{"compound": "TaPt2", "space_group": "Immm", "system": "spin-orbit: if heavy", "method": "the Boltzmann equation for a metal (on r2SCAN's electron-phonon coupling, with PBEsol's spin-orbit correction)", "intrinsic (phonon-limited) resistivity ρ_e-ph at T = 300 K (r²SCAN plus SOC correction, if any) [micro-ohm cm]": 16.12, "r2SCAN electron-phonon resistivity at 300 K in the lowest-resistivity direction, including any SOC correction [micro-ohm cm]": 9.21, "resistivity along the most resistive direction divided by that along the least resistive (r²SCAN, any spin-orbit correction included)": 6.25, "electronic mean free path ℓ at T = 300 K from r²SCAN, with any spin–orbit coupling correction included [nm]": 7.1, "Drude scattering time τ at 300 K [fs]": 8.9, "r2SCAN resistivity of a square wire of width 8 nm at 300 K, including any spin-orbit correction [micro-ohm cm]": 14.4}